{"formula": "Ga3-coordinated O that takes the place of an N dangling-bond atom near the interface of Al2O3 deposited on GaN(0001)", "case": "1.3 Å inside GaN from interface 2, Al2O3/GaN on the (000-1) N face", "xc": "DFT (r2SCAN)", "remark": "one site in one model; not checked against measurements", "E_pass with O2 and N2 molecules, E_F at midgap of GaN, negative means exothermic [eV]": -4.11}